Computed values

Formula & Case & Method & Remark & Offset of the average oxygen 1s minus indium 3d binding-energy difference from the crystalline In2O3 value [eV] & Average O 1s − Ga 2p core-level binding energy difference minus that of crystalline β-Ga2O3 [eV] & Offset of the average oxygen 1s minus zinc 2p binding-energy difference from the crystalline ZnO value [eV] \\
\hline
amorphous multicomponent oxide with In, Ga and Zn cations in a mole ratio of 2:3:1 & pristine structure from quench run 5 & HSE06 ΔSCF on r²SCAN geometries & such values missed their lab check; a learned potential made the glass & 0.25 & -0.26 & -0.27 \\